Computed values

crystal & space group & case & theory & remark & net spin moment [Bohr magnetons per atom] \\
\hline
VAg₈ & No. 139 & spins ferromagnetic & LDA & - & 0.34 \\
Pt₆NiBi & No. 123 & - & HSE06 & doubtful: the run may have ended in a false, metastable or unconverged electronic or spin state & 0.28 \\
Nb2MoReSe8 & P3m1 & on the lattice of Nb2MoReS8 & r2SCAN+rVV10 & - & 0.16 \\
MoFe₂B₄ & No. 71 & +2% biaxial strain in the (001) plane, other dimensions held & r2SCAN & - & 0.41 \\
Zr₄FeCu₃ & No. 123 & - & HSE06 & - & 0.31 \\
Pb₂ErSbO₆ & No. 225 & - & mBEEF & - & 0.30 \\
Mn₄CdGaC₂ & No. 187 & on the lattice of Mn4ZnGaC2 & PBEsol & - & 0.89 \\
Ru₂Co₂Cu₂AlGa & No. 99 & - & LDA & - & 0.34 \\